Computed values

compound  space group  functional  remark  total magnetic moment per atom [μB per atom]
TlFeO2  P42/mnm  r2SCAN+U  -  0.00
CuSc₃O₆  #148  r2SCAN meta-GGA  -  0.00
LaYIn4  Imm2  r2SCAN meta-GGA  the magnetic order is undecided  0.08
Ca2RuH6  Fm-3m  r2SCAN meta-GGA  -  0.00
perovskite potassium nickel trifluoride  #221  r2SCAN+U  -  0.00
BaPdSc₂O₆  #62  r2SCAN meta-GGA  -  0.00
CaLa₂ZrSe₆  #162  r2SCAN meta-GGA  -  0.00
NiTi₂NbN₅  #12  HSE06 hybrid DFT  -  0.00
CuRu2OI6  C2/m  r2SCAN+rVV10  -  0.00
Ti₂Ga₂N  #194  r2SCAN meta-GGA  -  0.00
Cr3Si4O12  C2  r2SCAN+U+rVV10  the magnetic order is undecided  0.11
K₃Cu₅Te₄  #164  optB86b-vdW  -  0.00
KNaTiF₆  #33  r2SCAN+rVV10  -  0.00
Ag5PO4  I-4  r2SCAN+rVV10  -  0.00
TaWNi₆  #25  r2SCAN meta-GGA  -  0.00
NiAs-type vanadium monotelluride  -  HSE06+D3  -  0.00
LaTaCuSi  #141  r2SCAN meta-GGA  -  0.00
delafossite AgRhO₂  -  r2SCAN meta-GGA  -  0.00
Ni₂Pd₃  #129  r2SCAN meta-GGA  -  0.49
SrHf₂O₅  #4  r2SCAN meta-GGA  -  0.00
NaReSiO6  P21  r2SCAN meta-GGA  -  0.00
Sc₇Si₃  #186  r2SCAN meta-GGA  -  0.08
Pb₅O₄  #59  r2SCAN+rVV10  -  0.00
CuB2O4  R-3  r2SCAN+U  the magnetic order is undecided  0.00